First-principles data

| Formula | Space group | System | Method | Remark | Result |
|---|---|---|---|---|---|
| bare Ir(111) | - | band of the Ir-F stretch of F bonded to Ir and Mo (2 modes per cell) at the reacting site after the step MoF6 → MoF5* + F*, 1.0 nm² cell | rev-vdW-DF2 | the product may have lower forms | mean bond distance of the stretching bonds 2.127 Å |
| reduced-density amorphous InGaZnO4 (ρ = 4.75 g cm⁻³) | - | In atom (neighbours O at 2.06, 2.16 and 2.18 Å; H at 1.97 Å; nearest metal Zn at 2.80 Å; 1.59 Å from the defect) with the most spin in its sphere at an O vacancy holding one H (charge 0; as H on metal; the missing O was bonded to 2 In and 1 Zn; nearest metals In at 1.6 Å, Zn at 2.4 Å, In at 2.4 Å, Ga at 3.0 Å and In at 3.7 Å) | r2SCAN | not checked against measurements; a learned potential made the glass; it may ionize in a larger cell; this method's Ga and In couplings were 30 to 70% too small in two measured radicals; the isotropic part lacks core polarization; this form is never the stable one in HSE06 | isotropic ¹¹⁵In HFCC 2798 MHz; smallest-magnitude eigenvalue of the In-115 hyperfine matrix 2719 MHz; ¹¹⁵In A-tensor principal value (middle by absolute value) 2728 MHz; principal value of A(¹¹⁵In) with the largest magnitude 2947 MHz |
| Mo-Al compound Mo3Al | Pm-3n | free-standing wire, 0.64 nm across and running along [110],, 15 atoms per unit cell, composition Al4Mo11 | PBEsol on rescaled r2SCAN geometries | this method missed its lab check on elements' work functions | work function Φ 3.75 eV |
| amorphous In-Zn oxide (In:Zn = 1:1) | - | Zn atom (bonded to 4 O at 1.94 to 2.00 Å), defect-free, quenched sample 6 | LAK on r2SCAN geometries | such values missed their lab check; a learned potential made the glass | QCC C_Q for Zn-67 30.1 MHz |
| an O vacancy near the interface of GeO2 on Ge(110) | - | 5.2 Å into the amorphous GeO2 from interface 1, at a site bonded to 2 Ge | TASK | one site in one model; a charge may be bound only by the small cell; the same calculation in HSE06 missed its lab check | 0/-2 trap level above the germanium valence band edge 0.67 eV |
| interstitially incorporated Ru in amorphous Y2Si2O7 | - | in charge state +3, E_F = (E_VBM + E_CBM)/2, averaged over the most favourable site per cell | r2SCAN | not checked against measurements; a learned potential made the glass | formation energy with μ_Ru set to the energy of an isolated Ru atom -2.33 eV |
| gaseous RhH(PF3)4 | - | 10 Pa mixed with 100 Pa of N2 | unimolecular rate theory on PBE0-D3(BJ) | the same calculation in ωB97M-V missed its lab check on main-group rates | upper bound on the total one-step unimolecular decomposition rate constant, as log10(k/s⁻¹), at 100 °C 1.1; upper bound on the total one-step unimolecular decomposition rate constant, as log10(k/s⁻¹), at 200 °C 5.0; temperature for an upper-limit total one-step unimolecular decomposition rate of 0.01 s⁻¹ 50 °C |
| Q³ α-cristobalite SiO2(101) surface (4.9 SiOH nm⁻²) | - | band of the Si-O stretch of O bonded to Hf and Si (mixed with the Hf-O stretch of O bonded to Hf and Si; one mode per cell) at the reacting site before the step O-Hf(C5H5)(NMe2)2* → O-HfH(C5H5)(NMe2)* + MeN=CH2 (earlier: HfCp(NMe2)3 binds at O-H and loses NMe2 as HNMe2), 1.6 nm² per periodic cell | PBEsol | not checked against measurements; rough, from few k-points | I_IR per cell (in-plane, x + y) 260 km/mol |
| baddeleyite-type HfO2 | - | W_Hf-Si_Hf, μ_tot(q = -1) = 1 μB, μ_tot(q = -2) = 2 μB, q = -2 in a metastable atomic configuration | DD-r2SCAN | may be a broken-symmetry spin state; the host also self-traps holes; such values missed their lab check | PL FWHM (0 K, hole capture, initial charge -2) 0.62 eV |
| Ru(tmm)(CO)3 adsorbed on Al-terminated RuAl(100) precovered with 22.3 Ru per nm² | - | 1.61 nm² cell, tmm: trimethylenemethane | optB88-vdW//rev-vdW-DF2 | the same calculation in rev-vdW-DF2 missed its lab check on clean surfaces; an adsorbed state may be short-lived; it may split as it lands; the search may have missed a lower arrangement of the layer | binding energy to the surface (negative if bound) -5.25 eV |
| the gas-phase dissociative ionization e⁻ + Co(CO)2(NO)(SMe2) → Co(CO)(NO)(SMe2) + CO⁺ + 2 e⁻ | - | - | ωB97M-V//ωB97X-D3(BJ) | not checked against measurements; spin-contaminated | thermodynamic threshold (T = 0 K) 15.31 eV |
| gas-phase dissociative electron attachment e⁻ + LaEt2(NH2) → LaEt(NH2) + C2H5⁻ | - | - | CCSD(T)//ωB97X-D3(BJ) | not checked against measurements | thermodynamic threshold (T = 0 K) 2.79 eV |
| Y/Ta co-substituted Pca2₁ HfO2 (Y on 6.25% of cation sites, Ta on 6.25% of cation sites) | - | Hf28Y2Ta2O64 SQS supercell, one configuration, matched to the polar phase's (001) plane at 0% biaxial strain, own lowest-energy orientation | r2SCAN+rVV10 | - | effective coordination number (ECN) of Y 6.8; mean bond length around Y 2.256 Å; effective coordination number (ECN) of Hf 6.8; mean bond length around Hf 2.132 Å; effective coordination number (ECN) of Ta 6.6; mean bond length around Ta 2.046 Å |
| (OH + H)/Ge(100)-(2×1) (one pair per dimer, all OH on one side of the row) | - | N atom (in C8H25HfN4; bonded to H, 2 C and Hf) of reacted Hf(NMe2)4 (turned into C8H26HfN4O (with H2O from the slab, on Ge and O)), θ = 0.78 nm⁻² | r2SCAN ΔSCF on r2SCAN+rVV10 geometries | not checked against measurements; other products may be lower | N 1s binding energy minus that of N bonded to 2 C and one Hf in Hf(NMe2)4 gas 1.64 eV; initial-state contribution to the N 1s core-level shift relative to N bonded to 2 C and Hf in gas-phase Hf(NMe2)4 2.17 eV; screening contribution ΔE_scr to the N 1s XPS shift from N with 2 C and one Hf as nearest neighbours in Hf(NMe2)4 vapour -0.53 eV |
| cubic perovskite SrTiO3 | - | Mn_i, optimal growth conditions for doping, Mn at 0 eV on a chemical-potential scale where the pure element is 0 | r2SCAN with HSE06 band edges | not converged with the cell's size; a lower state may be missing; not checked against measurements | formation energy in the +5 charge state with the Fermi level at the valence band maximum -5.94 eV |
| zinc blende SiGe | F-43m | Pt_Si, ordered alloy, q = +1, S = 1/2, approximately C_3v symmetry | HSE06 | sensitive to the k-mesh | total net spin on germanium atoms 0.51 electrons; total net spin on platinum atoms 0.22 electrons; total net spin on silicon atoms 0.27 electrons |